With DFT-r2SCAN, we obtain for Mo5V4Ti (space group P4/mmm) an interband ε2 (0.5 eV) of 80, an interband ε2 (0.75 eV) of 40, an interband ε2 (1 eV) of 27, an interband ε2 (1.25 eV) of 28, an interband ε2 (1.5 eV) of 29 and an interband ε2 (2 eV) of 27.

Calculations on Mg2Hf3Pt3 (space group P63/mcm) with DFT-r2SCAN yield an interband ε2 (0.5 eV) of 41, an interband ε2 (0.75 eV) of 39, an interband ε2 (1 eV) of 35, an interband ε2 (1.25 eV) of 38, an interband ε2 (1.5 eV) of 31 and an interband ε2 (2 eV) of 22.

Calculations on LaCu2Al5 (space group Immm) with DFT-r2SCAN yield an interband ε2 (0.5 eV) of 51, an interband ε2 (0.75 eV) of 43, an interband ε2 (1 eV) of 35, an interband ε2 (1.25 eV) of 35, an interband ε2 (1.5 eV) of 32 and an interband ε2 (2 eV) of 34.

Calculations on InLa (space group Pmma) with DFT-r2SCAN yield an interband ε2 (3 eV) of 11 and an interband ε2 (5 eV) of 6.9.

With DFT-r2SCAN, we obtain for RhNb6Ti2 (space group C2/m) an interband ε2 (0.5 eV) of 153, an interband ε2 (0.75 eV) of 81, an interband ε2 (1 eV) of 57, an interband ε2 (1.25 eV) of 45, an interband ε2 (1.5 eV) of 38 and an interband ε2 (2 eV) of 29.

Calculations on TiNi2Ge (space group P63/mmc) with DFT-r2SCAN yield an interband ε2 (0.5 eV) of 7.1, an interband ε2 (0.75 eV) of 16, an interband ε2 (1 eV) of 40, an interband ε2 (1.25 eV) of 23, an interband ε2 (1.5 eV) of 19 and an interband ε2 (2 eV) of 24.

Calculations on Nb6MoIr (space group Amm2) with DFT-r2SCAN yield an interband ε2 (0.5 eV) of 112, an interband ε2 (0.75 eV) of 84, an interband ε2 (1 eV) of 70, an interband ε2 (1.25 eV) of 49, an interband ε2 (1.5 eV) of 39 and an interband ε2 (2 eV) of 29.

Calculations on CuRh2Sc3 (space group P4/mmm) with DFT-r2SCAN yield an interband ε2 (0.5 eV) of 73, an interband ε2 (0.75 eV) of 28, an interband ε2 (1 eV) of 28, an interband ε2 (1.25 eV) of 23, an interband ε2 (1.5 eV) of 18 and an interband ε2 (2 eV) of 8.7.

Calculations on Ir2SmGe2 (space group P4/nmm) with DFT-r2SCAN yield an interband ε2 (0.5 eV) of 40, an interband ε2 (0.75 eV) of 29, an interband ε2 (1 eV) of 39, an interband ε2 (1.25 eV) of 27, an interband ε2 (1.5 eV) of 24 and an interband ε2 (2 eV) of 16.

With DFT-r2SCAN, we obtain for L21 SnFeRh2 an interband ε2 (3 eV) of 20 and an interband ε2 (5 eV) of 8.7.

With DFT-r2SCAN, we obtain for InPd5Y2 (space group I4mm) an interband ε2 (3 eV) of 12 and an interband ε2 (5 eV) of 7.5.

With DFT-r2SCAN, we obtain for Ca5Si3 (space group I4/mcm) an interband ε2 (0.5 eV) of 3.7, an interband ε2 (0.75 eV) of 3.7, an interband ε2 (1 eV) of 6.7, an interband ε2 (1.25 eV) of 7.4, an interband ε2 (1.5 eV) of 9.9 and an interband ε2 (2 eV) of 13.

Calculations on ZrAgAl2 (space group P4/mmm) with DFT-r2SCAN yield an interband ε2 (0.5 eV) of 25, an interband ε2 (0.75 eV) of 22, an interband ε2 (1 eV) of 21, an interband ε2 (1.25 eV) of 19, an interband ε2 (1.5 eV) of 15 and an interband ε2 (2 eV) of 13.

With DFT-r2SCAN, we obtain for ZrYSi2 (space group Amm2) an interband ε2 (3 eV) of 15 and an interband ε2 (5 eV) of 11.

Calculations on Sn6P2Se3S (space group C2/m) with r2SCAN+rVV10 yield an interband ε2 (3 eV) of 17 and an interband ε2 (5 eV) of 4.8.

With DFT-r2SCAN, we obtain for AlNiCoZr (space group F-43m) an interband ε2 (3 eV) of 13 and an interband ε2 (5 eV) of 14.